1. Ge₃S₈Sr₂ (C2/m, #12): PBEsol volume 22.7 Å³ per atom